First-principles data

amorphous Al2O3 surface at a coverage of 7.2 F atoms per nm², intact adsorbed HfCl4, coverage 0.90 per nm² by r2SCAN on r2SCAN+rVV10 geometries (remark: one small patch, and a learned potential made the glass; the surface is metastable, as it has a lower form; at best metastable, as a reacted form is lower) => shift of the vacuum level by the adsorbate (relative to the adsorbate-free surface) 0.59 eV
gaseous Mo(MeCp)(NO), name: (methylcyclopentadienyl)(nitrosyl)molybdenum by ωB97M-V//ωB97X-D3(BJ) (remark: not checked against measurements; a ground state's spin is unsure; spin-contaminated) => vertical ionization energy 6.47 eV, adiabatic ionization energy 6.26 eV
gas-phase reaction Rh(EtCp)(CO)2 + NH3 → Rh(NH2)(CO)2 + EtCpH by ωB97M(2)//PBE0-D3(BJ) (remark: not checked against measurements; the saddle lies below the separated products; the barrier from the reactants' complex may be much higher) => activation enthalpy at 298 K (one step, from separated reactants) 137.8 kJ/mol
gas-phase dissociation SnMe3(SiH3) → SnMe3 + SiH3 by B2GP-PLYP-D3(BJ)//ωB97X-D3(BJ) (remark: not checked against measurements) => bond dissociation energy at 0 K 2.88 eV
transition structure for forming NbI4 and CH3I from NbI5 and CH3 by gas-phase abstraction, doublet path by ωB97X-D3(BJ) => Nb-I distance (breaking bond) 2.62 Å, Nb-I Mayer bond order (breaking bond) 1.31, C-I distance (forming bond) 3.07 Å, C-I Mayer bond order (forming bond) 0.13
gaseous CuCl(py), name: chloro(pyridine)copper by B2GP-PLYP-D3(BJ)//ωB97X-D3(BJ) (remark: not checked against measurements; the double hybrid and the other functionals disagree) => vertical ionization energy 9.42 eV
surface reaction IrH(PF3)3* → Ir(PF3)3* + H* on the Si-terminated IrSi(011) surface (axes b < a < c) by RPBE//rev-vdW-DF2 (remark: this method puts whole depositions too far uphill) => reaction energy (each species adsorbed separately) -0.36 eV
H interstitial in amorphous Ga2O3 by DD-PBE0 (remark: a learned potential made the glass; not checked against measurements; some of its traps are shallow in r2SCAN, and may ionise in a larger cell) => standard deviation over sites of the energy as a hydroxyl beside two trapped electrons less that as a hydride (charge -1) 0.47 eV
hydrogenated a-C containing 36 atom % H (C96H54 supercell), one Ar atom, at one cell's lowest site, centred 2.64 Å from the nearest atom of the undisturbed glass, closest contact Ar to H 2.68 Å, at rest by r2SCAN+rVV10 (remark: the glass is a bond-switching model) => harmonic wavenumber of the guest with the glass held still (highest mode) 100 cm-1, harmonic wavenumber of the guest with the glass held still (2nd highest mode) 70 cm-1, harmonic wavenumber of the guest with the glass held still (3rd highest mode) 20 cm-1
dried a-SiO2 slab with a free OH coverage of 1.4 nm⁻² and strained Si exposed at the surface, Si atom (in Cl3Si; bonded to 3 Cl, and to O of the surface) of reacted SiCl4 (split into Cl3Si (on O) and Cl (on Si)), coverage 0.69 per nm² by PBEsol ΔSCF on r2SCAN+rVV10 geometries (remark: its lab check passed, but had no case like this; one small patch, and a learned potential made the glass; the surface is metastable, as it has a lower form; other products may be lower) => core-level Si 2p3/2 binding energy (from the vacuum level of the adsorbate-free surface, calibrated to one measured line) 109.20 eV, core-level Si 2p3/2 binding-energy shift (relative to the substrate's own line) 0.63 eV
La(SiH3)3 → La(SiH3)2 + SiH3 (gas phase) by B2GP-PLYP-D3(BJ)//ωB97X-D3(BJ) (remark: not checked against measurements) => bond dissociation energy at 0 K 2.37 eV
DB_Ge (Ge2O back-bond configuration) with added F near the Al2O3/Ge(001) interface, 0.8 Å into the Ge from interface 1, the upper (001) face of Ge against Al2O3 by HISS (remark: one site in one model; the site was built around H, so may be tight; a lower structure may be missing; the passivant also bonds to other atoms; not checked against measurements) => passivation reaction energy (negative if exothermic) exchanging atoms with F2 molecules (Fermi level at mid-gap of Ge) -4.29 eV, passivation reaction energy (negative if exothermic) from HF, releasing 1/2 H2 (Fermi level at mid-gap of Ge) -1.25 eV
an O vacancy near the interface of SiO2 on Si0.75Ge0.25(001) strained to Si, 2.1 Å into the amorphous SiO2 from interface 2, at a site bonded to 2 Si by HSE06 hybrid DFT (remark: one site in one model; shallow levels aren't counted) => stable charge across the gap of Si0.75Ge0.25 0.00 e
reaction Ru(cod)(CO)* → Ru(cod)* + CO* on Ru(0001), cod: 1,5-cyclooctadiene by RPBE//rev-vdW-DF2 (remark: this method puts whole depositions too far uphill) => reaction energy (each species adsorbed separately) 0.15 eV
clean TiN(100), reaction RuCp2 → C10H9Ru* + H* (by C-H scission, with the H going to the surface's N; RuCp2 = bis(cyclopentadienyl)ruthenium) at a full inhibitor layer of acetylacetone (enol) (bound by Hacac → C5H7O2* + ½ H2; 3.4 per nm²), less one molecule per cell,, 1.78 nm² cell, gas at 10 Pa by transition-state theory on optB88-vdW//r2SCAN+rVV10 (remark: not checked against measurements; the product can fall back, so it assumes a further step that takes 1 s; with estimated vibrations) => log10 of the net rate per site in s⁻¹, ignoring competing reactions (150 °C) -27.8, log10 of the net rate per site in s⁻¹, ignoring competing reactions (250 °C) -24.8, log10 of the net rate per site in s⁻¹, ignoring competing reactions (350 °C) -22.8
In3AlAs4 in P-43m, Cl on As's site, an ordered alloy, with the pure elements as reservoirs by HSE06 hybrid DFT (remark: not checked against measurements) => formation energy with Fermi level in mid gap -0.23 eV, most stable charge with Fermi level in mid gap 2 e, formation energy with Fermi level at valence band top (charge +2) -1.26 eV, formation energy with Fermi level at valence band top (charge 0) 0.65 eV
oxygen vacancy in amorphous In–Zn–O (In:Zn = 1:2), 156-atom sample no. 3 by HISS + transition-state theory with r2SCAN prefactors (remark: a learned potential made the glass; not checked against measurements) => log10 of the defect's diffusivity in cm²/s (charge +2, at 100 °C) -20.7, log10 of the defect's diffusivity in cm²/s (charge +2, at 200 °C) -16.4, log10 of the defect's diffusivity in cm²/s (charge +2, at 300 °C) -13.7, log10 of the defect's diffusivity in cm²/s (charge +2, at 400 °C) -11.8
the gas-phase dissociative ionization e⁻ + ZnEt2(PMe3) → ZnEt(PMe3)⁺ + C2H5 + 2 e⁻ by B2GP-PLYP-D3(BJ)//ωB97X-D3(BJ) (remark: not checked against measurements) => thermochemical threshold energy at 0 K 7.14 eV
gaseous Zn(O2CH)⁺, singlet, cation of: (formato)zinc by ωB97X-D3(BJ) => Hirshfeld charge on the Zn atom 1.08 e, Hirshfeld charge on the formato ligand -0.08 e
initially clean monoclinic HfO2(-111) with 0.8 O per nm² each replaced by 2 F, 1.31 nm² cell by HSE06//r2SCAN+rVV10 => highest occupied level of the slab (relative to vacuum) -7.59 eV, lowest unoccupied level of the slab (relative to vacuum) -1.97 eV
Br atom elimination from SeO2Br upon gas-phase electron capture to leave the SeO2⁻ anion by r2SCAN-D4//ωB97X-D3(BJ) (remark: not checked against measurements) => thermochemical threshold energy at 0 K -1.38 eV
capture of a free electron by vapor-phase SiF3(NiPr2) with dissociation to SiF3⁻ + NiPr2 by ωB97M-V//ωB97X-D3(BJ) (remark: not checked against measurements) => thermochemical threshold energy at 0 K 2.04 eV
In + Hg system (two neutral atoms in free space), lowest electronic state found, classical scattering by the repulsive part of the potential, by centre-of-mass energy by scalar-relativistic r2SCAN (remark: not checked against measurements) => momentum-transfer cross section (at 100 eV) 5.86 Å², momentum-transfer cross section (at 300 eV) 3.85 Å², momentum-transfer cross section (at 1000 eV) 2.21 Å², momentum-transfer cross section (at 3000 eV) 1.24 Å²
non-crystalline In–Ga–Zn oxide with [In]:[Ga]:[Zn] = 1:3:2, In atom (bonded to 4 O and 1 H; to 5 O without the defect; 2.22 Å from the defect) at an O vacancy holding one H (charge +1; as H on metal; the missing O was bonded to 2 In and 1 Ga; nearest metals Ga at 1.8 Å, In at 2.1 Å, In at 2.2 Å, Ga at 3.1 Å and Ga at 3.2 Å) by HSE06 on r2SCAN geometries (remark: such values missed their lab check, which had only other elements; a learned potential made the glass) => quadrupole coupling C_Q of ¹¹⁵In 384 MHz